[r2SCAN meta-GGA] MgAs2O6 (P-31m), at 300 K: cubic anharmonic force as a percentage of the harmonic force at classical thermal displacements = 10, four-phonon percentage of the total scattering rate of heat-carrying phonons = 4, percentage contribution of tunneling to thermal conductivity = 1